We ran r2SCAN on Fe5Nb4Sb4 in P-43m, #215 and found that its formation energy is -0.10 eV per atom. We ran HSE06, of the electrons alone, at long wavelengths on ilmenite-type LiNbO3 in R-3 and found that its birefringence is 0.349 and its refractive index n is 1.975. Experimentally, LiNbO3 (R3c) has a size of the birefringence of 0.09 (single crystal, at 589 nm). Experimentally, LiNbO3 (trigonal, R3c) has a refractive index of 2.286 (at 633 nm). We ran r2SCAN on Rh2Te in I4/mmm and found that its Fermi-level density of states is 0.45 per eV per atom. When O10P3Pb2 in Cm, #8 is calculated with r²SCAN+rVV10, the ωp,max is 1.94 eV and the ωp,max/ωp,mid is 1.5. We ran r2SCAN on rhombohedral NaNbO3 in R3c, #161 and found that its density ρ is 4.55 g cm⁻³, its energy above the lowest-energy combination of other phases is -51 meV/atom and its crystal binding energy relative to isolated atoms is 5.95 eV per atom. As measured, NaNbO3 (orthorhombic, Pbcm) has a density of 4.55 g/cm³. We ran r²SCAN+rVV10 on α-Bi2O2(SeO3) in Aem2 and found that its formation energy is -1.26 eV per atom. In experiments on it, the formation enthalpy is -902.5 kJ/mol (298.15 K, determinations scatter widely, none recommended, solution calorimetry). When Ga3NbRu4 in Im-3m, #229 is calculated with r2SCAN, the density ρ is 10.46 g cm⁻³, the energy above the lowest-energy combination of other phases is 33 meV/atom, the crystal binding energy relative to isolated atoms is 5.46 eV per atom and the Fermi-level density of states is 0.47 per eV per atom. We ran HSE06 on Hf3N6W in Ia-3, #206 and found that its calculated smallest valence-to-conduction band separation at the same k-point is 1.96 eV. We ran HSE06 on Be3Zr2O7 in P-421m and found that its calculated smallest valence-to-conduction band separation at the same k-point is 5.42 eV. When monoclinic CuO is calculated with r²SCAN+U, the maximum local magnetic moment is 0.64 μB and the volume magnetization μ0M is 0.00 T. As measured, it has an ordered moment of 0.65 μB (for Cu). When Sc2Se3 in Fddd, #70 is calculated with r2SCAN, the shear elastic modulus is 35 GPa and the Young's modulus is 86 GPa. When the (10-10) surface of Sc6Sn2O in P-3m1 is calculated with r2SCAN, the surface formation energy is 1.12 J m⁻². We ran r²SCAN+U on NiO6RhTe in P42nm, #102 (remark: the magnetic order is undecided) and found that its net magnetic moment μ is 0.33 μB/atom. When Cu3Au-type TiZn3 is calculated with r2SCAN, the calculated band gap Eg is 0.00 eV. When K4ZnGa12P10 in I-43m (temperature: 600, bands: hse06, carriers: electrons, doping: 19) is calculated with perturbation theory (r²SCAN), the high-frequency dielectric constant used as input to AMSET is 10.9. When FeNi2S3 in P63/mcm, #193 is calculated with r2SCAN, the formation energy is -0.46 eV per atom. When Li3Rh in P63/mmc, #194 is calculated with r2SCAN, the K0 is 38 GPa. When Co2Fe5S8 in P-42m, #111 is calculated with r2SCAN, the net magnetic moment μ is 0.27 μB/atom. When CErFe2Ga2 in P4/mmm, #123 is calculated with r2SCAN, the atomic volume is 13.8 Å³ per atom. We ran r2SCAN on the (111) facet of cubic La2O3 and found that its E_vac − E_VBM is 4.92 eV. When F6LuRbZn in Imma, #74 is calculated with PBE0 (remark: without LO-TO splitting), the maximum zone-center phonon frequency (no LO-TO splitting) is 542 cm-1. We ran r²SCAN, from the Fermi surface on PaTcGe in Pnma and found that its average plasma frequency is 1.64 eV. When InLiPtTi in F-43m, #216 (temperature: 600, carriers: holes, doping: 19) is calculated with r²SCAN's bands with HSE06's correction to the gap (with spin-orbit coupling), the bandgap calculated with spin–orbit coupling (SOC) is 1.33 eV. We ran r²SCAN+U on Ba12Ni11O33 in R32, #155 and found that its K0 is 100 GPa.